First-principles data

With r2SCAN meta-GGA, we obtain for Ti₄NbC₄N (space group No. 87) a net magnetic moment μ of 0.00 μB per atom.
Calculations on the Ti₂Nb₃Al₂Si₂ (101) surface (space group No. 62) with r2SCAN meta-GGA (remark: on (101), C next to Nb and Ti, H to Al and Nb) yield a dissociative chemisorption energy of CH₄ with fragments on neighbouring sites at the r²SCAN level of -0.70 eV.